| crystal | case | method | remark | result |
|---|---|---|---|---|
| aqueous-phase H2O2 oxidation of the Si(SiH3)2F-SiH3 cluster model of Si at its Si-Si bond | stepwise oxidative pathway, 1 M etchant, 3 added explicit waters | PBE0-D3(BJ)/SMD//B3LYP-D4 | this method missed its lab check | Gibbs energy of the reactant complex relative to the separated reactants (25 °C) 31.5 kJ/mol; Gibbs energy of the intermediate relative to the separated reactants (adduct, 25 °C) 50.3 kJ/mol; Gibbs energy of the second transition state relative to the separated reactants (Si-O forms, Si-Si breaks, O-O breaks and H transfer, 25 °C) 64.4 kJ/mol; Gibbs energy of the product complex relative to the separated reactants (25 °C) -468.9 kJ/mol |
| cleavage of the Si–N bond of the silicon nitride cluster model Si(NHSiH3)2F-NHSiH3 by H3PO4 in aqueous solution | 3 extra explicit H2O, [etchant] = 1 M, associative pathway | ωB97M-V/SMD//B3LYP-D4 | this method missed its lab check | Gibbs energy of the reactant complex relative to the separated reactants (25 °C) 29.0 kJ/mol; Gibbs energy of the first transition state relative to the separated reactants (Si-O forms, 25 °C) 41.8 kJ/mol; Gibbs energy of the first intermediate relative to the separated reactants (adduct, 25 °C) 32.4 kJ/mol; Gibbs energy of the second transition state relative to the separated reactants (H transfer, 25 °C) 41.4 kJ/mol; Gibbs energy of the second intermediate relative to the separated reactants (adduct, 25 °C) 6.6 kJ/mol; Gibbs energy of the third intermediate relative to the separated reactants (adduct, 25 °C) -1.9 kJ/mol |
| H3PO4-assisted hydrolysis of the Si–N bond in the silicon nitride cluster model Si(NHSiH3)(NH2)2-NHSiH3 in aqueous solution | 3 extra explicit H2O, [etchant] = 1 M, associative pathway | LC-ωPBE-D3(BJ)/SMD//B3LYP-D4 | this method missed its lab check | Gibbs energy of the reactant complex relative to the separated reactants (25 °C) -20.3 kJ/mol; Gibbs energy of the first transition state relative to the separated reactants (Si-O forms, 25 °C) 14.6 kJ/mol; Gibbs energy of the first intermediate relative to the separated reactants (adduct, 25 °C) -5.2 kJ/mol; Gibbs energy of the second transition state relative to the separated reactants (H transfer, 25 °C) -1.2 kJ/mol; Gibbs energy of the second intermediate relative to the separated reactants (adduct, 25 °C) -0.2 kJ/mol; Gibbs energy of the third intermediate relative to the separated reactants (adduct, 25 °C) -58.8 kJ/mol |
| breaking of the Si–N linkage by the HF2⁻ ion in water for hydrogen-rich nitride or polysilazane modeled as the SiH3-NHSiH3 cluster | 3 extra explicit H2O, [etchant] = 1 M, associative pathway | r2SCAN-D4/SMD//B3LYP-D4 | this method missed its lab check | Gibbs energy of the reactant complex relative to the separated reactants (25 °C) 21.5 kJ/mol; Gibbs energy of the first transition state relative to the separated reactants (Si-F forms and H transfer, 25 °C) 38.8 kJ/mol; Gibbs energy of the intermediate relative to the separated reactants (adduct, 25 °C) -9.7 kJ/mol; Gibbs energy of the product complex relative to the separated reactants (25 °C) -25.6 kJ/mol |
| HCl-mediated Ga–O bond scission in the Ga2O3 model cluster Ga(OH)F(H2O)-OGa(OH)2(H2O) in water | extra explicit H2O: 3, etchant: 1 mol/L, preassociated, pathway: metal binds incoming ligand first | PBE0-D3(BJ)/SMD//B3LYP-D4 | this method missed its lab check; includes the metal's uptake of water; the metal may hold too few waters; forms with a further bridge, which can be much lower, were left out | Gibbs energy of the reactant complex relative to the separated reactants (25 °C) -37.5 kJ/mol; Gibbs energy of the first transition state relative to the separated reactants (Ga-Cl forms, 25 °C) -16.3 kJ/mol; Gibbs energy of the intermediate relative to the separated reactants (with the bond whole and a new group other than water on the metal, 25 °C) -54.0 kJ/mol; Gibbs energy of the second transition state relative to the separated reactants (Ga-O breaks, 25 °C) -10.3 kJ/mol; Gibbs energy of the product complex relative to the separated reactants (25 °C) -40.7 kJ/mol |
| the aqueous cleavage of the Ge-O bond of Ge(OH)3-OSiH3 (a cluster model of SiGe's oxide) by H2SO4 | 3 further explicit waters, etchant at 1 mol/L, its parts already together, associative path | PBE0-D3(BJ)/SMD//B3LYP-D4 | this method missed its lab check | Gibbs energy of the reactant complex relative to the separated reactants (25 °C) 10.7 kJ/mol; Gibbs energy of the first transition state relative to the separated reactants (Ge-O forms and H transfer, 25 °C) 27.2 kJ/mol; Gibbs energy of the first intermediate relative to the separated reactants (adduct, 25 °C) 24.3 kJ/mol; Gibbs energy of the second transition state relative to the separated reactants (H transfer, 25 °C) 37.4 kJ/mol; Gibbs energy of the second intermediate relative to the separated reactants (adduct, 25 °C) 39.7 kJ/mol; Gibbs energy of the third transition state relative to the separated reactants (H transfer, 25 °C) 39.3 kJ/mol |
| the aqueous cleavage of the Si-Si bond of SiH2(OH)-Si(SiH3)3 (a cluster model of silicon) by F⁻ | 3 further explicit waters, etchant at 1 mol/L, associative path | ωB97M-V/SMD//B3LYP-D4 | this method missed its lab check | Gibbs energy of the reactant complex relative to the separated reactants (25 °C) 19.3 kJ/mol; Gibbs energy of the first transition state relative to the separated reactants (Si-F forms, 25 °C) 33.2 kJ/mol; Gibbs energy of the first intermediate relative to the separated reactants (adduct, 25 °C) 27.5 kJ/mol; Gibbs energy of the second transition state relative to the separated reactants (Si-Si breaks, 25 °C) 43.0 kJ/mol; Gibbs energy of the second intermediate relative to the separated reactants (with the bond broken and a new group on the center, 25 °C) 4.1 kJ/mol; Gibbs energy of the third transition state relative to the separated reactants (H transfer, 25 °C) 20.4 kJ/mol |
| cleavage of the Si–N bond of the silicon nitride cluster model Si(NH2)3-NH2 by H3PO4 in aqueous solution | 3 extra explicit H2O, [etchant] = 1 M, associative pathway | DLPNO-CCSD(T)/CBS//B3LYP-D4 plus ωB97M-V/SMD solvation | this method missed its lab check | Gibbs energy of the reactant complex relative to the separated reactants (25 °C) -6.7 kJ/mol; Gibbs energy of the first transition state relative to the separated reactants (Si-O forms and H transfer, 25 °C) 8.0 kJ/mol; Gibbs energy of the first intermediate relative to the separated reactants (adduct, 25 °C) -79.1 kJ/mol; Gibbs energy of the second intermediate relative to the separated reactants (adduct, 25 °C) -78.6 kJ/mol; Gibbs energy of the second transition state relative to the separated reactants (2 H transfers, 25 °C) -39.2 kJ/mol; Gibbs energy of the third intermediate relative to the separated reactants (adduct, 25 °C) -55.3 kJ/mol |
| Ge cluster model GeH2F-GeH3 undergoing Ge-Ge oxidation by peroxyacetic acid in water | stepwise oxidative pathway, 1 M etchant, 3 added explicit waters | PBE0-D3(BJ)/SMD//B3LYP-D4 | this method missed its lab check | Gibbs energy of the reactant complex relative to the separated reactants (25 °C) 22.2 kJ/mol; Gibbs energy of the intermediate relative to the separated reactants (adduct, 25 °C) 54.7 kJ/mol; Gibbs energy of the second transition state relative to the separated reactants (Ge-O forms, Ge-Ge breaks, O-O breaks and 2 H transfers, 25 °C) 106.9 kJ/mol; Gibbs energy of the product complex relative to the separated reactants (25 °C) -339.6 kJ/mol |
| hydrolysis of the Si–N bond in the silicon nitride cluster model Si(NH2)2(OH)-N(SiH3)2 by water in aqueous solution | model with 3 extra explicit waters, reacting associatively in pure water | LC-ωPBE-D3(BJ)/SMD//B3LYP-D4 | this method missed its lab check | Gibbs energy of the reactant complex relative to the separated reactants (25 °C) 13.6 kJ/mol; Gibbs energy of the first transition state relative to the separated reactants (Si-O forms and 2 H transfers, 25 °C) 55.9 kJ/mol; Gibbs energy of the intermediate relative to the separated reactants (adduct, 25 °C) 4.5 kJ/mol; Gibbs energy of the second transition state relative to the separated reactants (Si-N breaks and 2 H transfers, 25 °C) 54.2 kJ/mol; Gibbs energy of the product complex relative to the separated reactants (25 °C) -42.0 kJ/mol |
| aqueous cleavage of the Si-N bond of Si(NH2)2F-NHSiH3 (a cluster model of silicon nitride) by acetic acid | 3 extra explicit H2O, [etchant] = 1 M, associative pathway | r2SCAN-D4/SMD//B3LYP-D4 | this method missed its lab check | Gibbs energy of the reactant complex relative to the separated reactants (25 °C) 16.1 kJ/mol; Gibbs energy of the first transition state relative to the separated reactants (Si-O forms, 25 °C) 28.4 kJ/mol; Gibbs energy of the first intermediate relative to the separated reactants (adduct, 25 °C) -7.2 kJ/mol; Gibbs energy of the second intermediate relative to the separated reactants (adduct, 25 °C) -30.7 kJ/mol; Gibbs energy of the third transition state relative to the separated reactants (2 H transfers, 25 °C) -28.3 kJ/mol; Gibbs energy of the third intermediate relative to the separated reactants (adduct, 25 °C) -45.3 kJ/mol |
| aqueous-phase scission of the silicon–oxygen bond in Si(OSiH3)3-OSiH3 (a molecular model for SiO2) by the OH⁻ ion | 3 extra explicit H2O, [etchant] = 1 M, associative pathway | r2SCAN-D4/SMD//B3LYP-D4 | this method missed its lab check | Gibbs energy of the reactant complex relative to the separated reactants (25 °C) 39.4 kJ/mol; Gibbs energy of the first transition state relative to the separated reactants (Si-O forms, 25 °C) 52.7 kJ/mol; Gibbs energy of the intermediate relative to the separated reactants (adduct, 25 °C) 5.1 kJ/mol; Gibbs energy of the second transition state relative to the separated reactants (Si-O breaks, 25 °C) 29.1 kJ/mol; Gibbs energy of the product complex relative to the separated reactants (25 °C) -13.1 kJ/mol |
| cleavage by aqueous H3PO4 of the Ge–N bond in a Ge(OH)3-NH2 cluster modeling the oxidized surface of germanium nitride | 3 extra explicit H2O, [etchant] = 1 M, associative pathway | PBE0-D3(BJ)/SMD//B3LYP-D4 | this method missed its lab check | Gibbs energy of the reactant complex relative to the separated reactants (25 °C) -14.7 kJ/mol; Gibbs energy of the first transition state relative to the separated reactants (Ge-O forms, 25 °C) -0.5 kJ/mol; Gibbs energy of the intermediate relative to the separated reactants (adduct, 25 °C) -40.6 kJ/mol; Gibbs energy of the second transition state relative to the separated reactants (Ge-N breaks, 25 °C) 1.2 kJ/mol; Gibbs energy of the product complex relative to the separated reactants (25 °C) -51.2 kJ/mol |
| the aqueous cleavage of the Si-O bond of SiF3-OPO(OH)2 (a cluster model of phosphosilicate glass) by HF | 3 further explicit waters, etchant at 1 mol/L, associative path | ωB97M-V/C-PCM//B3LYP-D4 | this method missed its lab check | Gibbs energy of the reactant complex relative to the separated reactants (25 °C) 6.9 kJ/mol; Gibbs energy of the first transition state relative to the separated reactants (Si-F forms and H transfer, 25 °C) 8.7 kJ/mol; Gibbs energy of the first intermediate relative to the separated reactants (adduct, 25 °C) -31.1 kJ/mol; Gibbs energy of the second transition state relative to the separated reactants (Si-O forms, 25 °C) -22.9 kJ/mol; Gibbs energy of the second intermediate relative to the separated reactants (adduct, 25 °C) -50.0 kJ/mol; Gibbs energy of the third transition state relative to the separated reactants (H transfer, 25 °C) -1.2 kJ/mol |
| the aqueous oxidation of the Si-P bond of SiH2(OH)-PH2 (a cluster model of phosphorus-doped silicon) by HO2⁻ | 3 further explicit waters, etchant at 1 mol/L, multistep oxidation | ωB97M-V/SMD//B3LYP-D4 | this method missed its lab check | Gibbs energy of the reactant complex relative to the separated reactants (25 °C) -14.0 kJ/mol; Gibbs energy of the first transition state relative to the separated reactants (Si-O forms, 25 °C) 21.2 kJ/mol; Gibbs energy of the intermediate relative to the separated reactants (adduct, 25 °C) -3.1 kJ/mol; Gibbs energy of the second transition state relative to the separated reactants (P-O forms, Si-P breaks, O-O breaks and H transfer, 25 °C) 33.8 kJ/mol; Gibbs energy of the product complex relative to the separated reactants (25 °C) -415.0 kJ/mol |
| aqueous cleavage of the Ge-Ge bond of Ge(GeH3)(OH)2-GeH3 (a cluster model of germanium) by HF with H3O⁺ | explicit solvation by 3 extra waters, 1 molar etchant in preassociated form, associative channel | ωB97M-V/SMD//B3LYP-D4 | this method missed its lab check | Gibbs energy of the reactant complex relative to the separated reactants (25 °C) 2.7 kJ/mol; Gibbs energy of the first transition state relative to the separated reactants (Ge-F forms and 2 H transfers, 25 °C) 27.0 kJ/mol; Gibbs energy of the first intermediate relative to the separated reactants (adduct, 25 °C) -1.0 kJ/mol; Gibbs energy of the second transition state relative to the separated reactants (Ge-Ge breaks and 2 H transfers, 25 °C) 140.1 kJ/mol; Gibbs energy of the second intermediate relative to the separated reactants (with the bond broken and a new group on the center, 25 °C) 136.3 kJ/mol; Gibbs energy of the product complex relative to the separated reactants (25 °C) -12.8 kJ/mol |
| Si–Cl bond-breaking reaction of SiCl(OH)2-Cl with HF in water | 3 extra explicit H2O, [etchant] = 1 M, associative pathway | LC-ωPBE-D3(BJ)/SMD//B3LYP-D4 | this method missed its lab check | Gibbs energy of the reactant complex relative to the separated reactants (25 °C) 15.4 kJ/mol; Gibbs energy of the first transition state relative to the separated reactants (Si-F forms and 2 H transfers, 25 °C) 46.9 kJ/mol; Gibbs energy of the intermediate relative to the separated reactants (adduct, 25 °C) 3.9 kJ/mol; Gibbs energy of the second transition state relative to the separated reactants (Si-Cl breaks, 25 °C) 6.3 kJ/mol; Gibbs energy of the product complex relative to the separated reactants (25 °C) -27.7 kJ/mol |
| cleavage of the Si–N bond of the silicon nitride cluster model Si(NH2)2F-NHSiH3 by H3PO4 in aqueous solution | 2 extra explicit H2O, [etchant] = 1 M, associative pathway | r2SCAN-D4/SMD//B3LYP-D4 | this method missed its lab check | Gibbs energy of the reactant complex relative to the separated reactants (25 °C) -6.0 kJ/mol; Gibbs energy of the first transition state relative to the separated reactants (Si-O forms, 25 °C) 0.7 kJ/mol; Gibbs energy of the first intermediate relative to the separated reactants (adduct, 25 °C) -49.9 kJ/mol; Gibbs energy of the second transition state relative to the separated reactants (2 H transfers, 25 °C) -47.9 kJ/mol; Gibbs energy of the second intermediate relative to the separated reactants (adduct, 25 °C) -69.4 kJ/mol; Gibbs energy of the third transition state relative to the separated reactants (Si-O forms, 25 °C) -47.2 kJ/mol |
| the aqueous cleavage of the Si-O bond of Si(CH3)(OH)2-OSi(OH)3 (a cluster model of a low-k organosilicate) by HF | 3 further explicit waters, etchant at 1 mol/L, associative path | ωB97M-V/C-PCM//B3LYP-D4 | this method missed its lab check | Gibbs energy of the reactant complex relative to the separated reactants (25 °C) 24.0 kJ/mol; Gibbs energy of the first transition state relative to the separated reactants (Si-F forms, 25 °C) 79.9 kJ/mol; Gibbs energy of the intermediate relative to the separated reactants (adduct, 25 °C) 56.3 kJ/mol; Gibbs energy of the second transition state relative to the separated reactants (Si-O breaks and H transfer, 25 °C) 60.0 kJ/mol; Gibbs energy of the product complex relative to the separated reactants (25 °C) 8.4 kJ/mol |
| aqueous-phase rupture of the Si–Ge linkage in Si(GeH3)(OH)2-GeH3, a cluster mimicking SiGe, by a pair of HF molecules | explicit solvation by 3 extra waters, 1 molar etchant in preassociated form, associative channel | PBE0-D3(BJ)/SMD//B3LYP-D4 | this method missed its lab check | Gibbs energy of the reactant complex relative to the separated reactants (25 °C) 19.8 kJ/mol; Gibbs energy of the first transition state relative to the separated reactants (Si-F forms, 25 °C) 61.2 kJ/mol; Gibbs energy of the first intermediate relative to the separated reactants (adduct, 25 °C) 51.0 kJ/mol; Gibbs energy of the second transition state relative to the separated reactants (Si-Ge breaks, 25 °C) 67.6 kJ/mol; Gibbs energy of the second intermediate relative to the separated reactants (with the bond broken and a new group on the center, 25 °C) 45.1 kJ/mol; Gibbs energy of the third transition state relative to the separated reactants (2 H transfers, 25 °C) 50.6 kJ/mol |
| cleavage of the Si–O bond in the borosilicate glass model cluster SiF3-OB(OH)2 by aqueous HF | 3 extra explicit H2O, [etchant] = 1 M, associative pathway | ωB97M-V/SMD//B3LYP-D4 | this method missed its lab check | Gibbs energy of the reactant complex relative to the separated reactants (25 °C) 26.4 kJ/mol; Gibbs energy of the first transition state relative to the separated reactants (Si-F forms and H transfer, 25 °C) 29.7 kJ/mol; Gibbs energy of the first intermediate relative to the separated reactants (adduct, 25 °C) -6.8 kJ/mol; Gibbs energy of the second transition state relative to the separated reactants (Si-O forms and H transfer, 25 °C) 19.1 kJ/mol; Gibbs energy of the second intermediate relative to the separated reactants (adduct, 25 °C) -0.8 kJ/mol; Gibbs energy of the third intermediate relative to the separated reactants (adduct, 25 °C) -11.7 kJ/mol |
| splitting of the silicon model compound SiH2(OH)-SiH3 at the Si-Si bond by the F⁻ anion in water | 3 extra explicit H2O, [etchant] = 1 M, associative pathway | ωB97M-V/C-PCM//B3LYP-D4 | this method missed its lab check | Gibbs energy of the reactant complex relative to the separated reactants (25 °C) 20.7 kJ/mol; Gibbs energy of the first transition state relative to the separated reactants (Si-F forms, 25 °C) 41.5 kJ/mol; Gibbs energy of the first intermediate relative to the separated reactants (adduct, 25 °C) 24.7 kJ/mol; Gibbs energy of the second transition state relative to the separated reactants (Si-Si breaks, 25 °C) 39.7 kJ/mol; Gibbs energy of the second intermediate relative to the separated reactants (with the bond broken and a new group on the center, 25 °C) 35.6 kJ/mol; Gibbs energy of the product complex relative to the separated reactants (25 °C) -75.5 kJ/mol |
| HF-assisted hydrolysis of the Si–N bond in the silicon nitride cluster model Si(NH2)2(OH)-NHSiH3 in aqueous solution | 3 extra explicit H2O, [etchant] = 1 M, associative pathway | LC-ωPBE-D3(BJ)/SMD//B3LYP-D4 | this method missed its lab check | Gibbs energy of the reactant complex relative to the separated reactants (25 °C) -3.2 kJ/mol; Gibbs energy of the first transition state relative to the separated reactants (Si-O forms, 25 °C) 18.2 kJ/mol; Gibbs energy of the first intermediate relative to the separated reactants (adduct, 25 °C) 0.0 kJ/mol; Gibbs energy of the second intermediate relative to the separated reactants (adduct, 25 °C) -11.8 kJ/mol; Gibbs energy of the third transition state relative to the separated reactants (2 H transfers, 25 °C) 14.4 kJ/mol; Gibbs energy of the third intermediate relative to the separated reactants (adduct, 25 °C) -35.7 kJ/mol |
| Si–Si bond rupture in aqueous medium with HF as the etching species (silicon represented by the cluster SiH2(SiH3)–SiH3) | 3 additional explicit water molecules, 1 M etchant, direct pathway without adduct formation | DLPNO-CCSD(T)/CBS//B3LYP-D4 plus ωB97M-V/SMD solvation | this method missed its lab check | Gibbs energy of the reactant complex relative to the separated reactants (25 °C) 31.0 kJ/mol; Gibbs energy of the transition state relative to the separated reactants (Si-F forms, Si-Si breaks and 3 H transfers, 25 °C) 117.9 kJ/mol; Gibbs energy of the product complex relative to the separated reactants (25 °C) -41.9 kJ/mol |
| Ge-H cleavage by HF2⁻(aq) in Ge(OH)3-H | 3 extra explicit H2O, [etchant] = 1 M, associative pathway | DLPNO-CCSD(T)/CBS//B3LYP-D4 plus ωB97M-V/SMD solvation | this method missed its lab check | Gibbs energy of the reactant complex relative to the separated reactants (25 °C) 14.5 kJ/mol; Gibbs energy of the first transition state relative to the separated reactants (Ge-F forms, 25 °C) 39.3 kJ/mol; Gibbs energy of the intermediate relative to the separated reactants (adduct, 25 °C) 39.8 kJ/mol; Gibbs energy of the second transition state relative to the separated reactants (Ge-H breaks and H transfer, 25 °C) 128.3 kJ/mol; Gibbs energy of the product complex relative to the separated reactants (25 °C) -23.0 kJ/mol |
| H3PO4-aided Si-O hydrolysis step in the aqueous etching of borosilicate glass (cluster model Si(OH)3-OB(OH)2) | 3 extra explicit H2O, [etchant] = 1 M, associative pathway | ωB97M-V/C-PCM//B3LYP-D4 | this method missed its lab check | Gibbs energy of the reactant complex relative to the separated reactants (25 °C) 20.1 kJ/mol; Gibbs energy of the first transition state relative to the separated reactants (Si-O forms, 25 °C) 67.4 kJ/mol; Gibbs energy of the first intermediate relative to the separated reactants (adduct, 25 °C) 55.0 kJ/mol; Gibbs energy of the second transition state relative to the separated reactants (2 H transfers, 25 °C) 72.6 kJ/mol; Gibbs energy of the second intermediate relative to the separated reactants (adduct, 25 °C) 68.8 kJ/mol; Gibbs energy of the third transition state relative to the separated reactants (Si-O breaks and H transfer, 25 °C) 70.8 kJ/mol |
| reaction of H3O⁺(aq) with the HfO2 model cluster Hf(OH)3-OHf(OH)3 that hydrolyzes the Hf–O bond | 1 further explicit water, etchant at 1 mol/L, hydrolysis | ωB97M-V/SMD//B3LYP-D4 | this method missed its lab check; includes the metal's uptake of water; the metal may hold too few waters; with so few waters the separated reactants lie too high, so the etchant seems too reactive; forms with a further bridge, which can be much lower, were left out | Gibbs energy of the reactant complex relative to the separated reactants (25 °C) -88.2 kJ/mol; Gibbs energy of the transition state relative to the separated reactants (Hf-O breaks, 25 °C) -27.4 kJ/mol; Gibbs energy of the product complex relative to the separated reactants (25 °C) -29.8 kJ/mol |
| breaking of the Si-N bond of the SiN_x model cluster Si(NH2)2(OH)-N(SiH3)2 by the HF/H3O⁺ pair in water | explicit solvation by 3 extra waters, 1 molar etchant in preassociated form, associative channel | r2SCAN-D4/SMD//B3LYP-D4 | this method missed its lab check | Gibbs energy of the reactant complex relative to the separated reactants (25 °C) -19.9 kJ/mol; Gibbs energy of the first transition state relative to the separated reactants (Si-F forms and H transfer, 25 °C) -11.9 kJ/mol; Gibbs energy of the first intermediate relative to the separated reactants (adduct, 25 °C) -48.7 kJ/mol; Gibbs energy of the second transition state relative to the separated reactants (2 H transfers, 25 °C) -51.8 kJ/mol; Gibbs energy of the second intermediate relative to the separated reactants (adduct, 25 °C) -94.8 kJ/mol; Gibbs energy of the third transition state relative to the separated reactants (Si-O forms, 25 °C) -71.3 kJ/mol |
| Si–Si bond rupture on H₂O attack in aqueous medium (silicon represented by the cluster Si(SiH3)2(OH)–SiH3) | no further explicit waters, etchant at 1 mol/L, direct path with no adduct | PBE0-D3(BJ)/SMD//B3LYP-D4 | this method missed its lab check; a structure keeps a stray imaginary mode | Gibbs energy of the reactant complex relative to the separated reactants (25 °C) 4.9 kJ/mol |
| F⁻-mediated splitting of Si(GeH3)F2-GeH3 (SiGe model cluster) at its Si–Ge bond under aqueous conditions | 3 extra explicit H2O, [etchant] = 1 M, associative pathway | LC-ωPBE-D3(BJ)/SMD//B3LYP-D4 | this method missed its lab check | Gibbs energy of the reactant complex relative to the separated reactants (25 °C) 35.4 kJ/mol; Gibbs energy of the first intermediate relative to the separated reactants (adduct, 25 °C) 1.1 kJ/mol; Gibbs energy of the second transition state relative to the separated reactants (Si-Ge breaks, 25 °C) 65.2 kJ/mol; Gibbs energy of the second intermediate relative to the separated reactants (with the bond broken and a new group on the center, 25 °C) 55.8 kJ/mol; Gibbs energy of the third intermediate relative to the separated reactants (with the bond broken and a new group on the center, 25 °C) 42.2 kJ/mol; Gibbs energy of the fourth transition state relative to the separated reactants (2 H transfers, 25 °C) 40.7 kJ/mol |
| Ge–Cl bond-breaking reaction of Ge(OH)3-Cl with H3PO4 in water | 3 extra explicit H2O, [etchant] = 1 M, associative pathway | ωB97M-V/C-PCM//B3LYP-D4 | this method missed its lab check | Gibbs energy of the reactant complex relative to the separated reactants (25 °C) 9.2 kJ/mol; Gibbs energy of the first transition state relative to the separated reactants (Ge-O forms, 25 °C) 13.6 kJ/mol; Gibbs energy of the first intermediate relative to the separated reactants (adduct, 25 °C) -0.1 kJ/mol; Gibbs energy of the second transition state relative to the separated reactants (H transfer, 25 °C) 26.7 kJ/mol; Gibbs energy of the second intermediate relative to the separated reactants (adduct, 25 °C) 11.3 kJ/mol; Gibbs energy of the third transition state relative to the separated reactants (Ge-Cl breaks and H transfer, 25 °C) 19.8 kJ/mol |
| aqueous oxidation of the Si-Si bond of SiH2-SiH2 in the ring SiH2(SiH2)3 (a cluster model of amorphous silicon) by H2O2 | concerted oxidation with 3 additional explicit waters, etchant concentration 1 mol L⁻¹ | PBE0-D3(BJ)/SMD//B3LYP-D4 | this method missed its lab check | Gibbs energy of the reactant complex relative to the separated reactants (25 °C) 30.3 kJ/mol; Gibbs energy of the transition state relative to the separated reactants (2 Si-O bonds form, Si-Si breaks, O-O breaks and 3 H transfers, 25 °C) 99.4 kJ/mol; Gibbs energy of the product complex relative to the separated reactants (25 °C) -483.8 kJ/mol |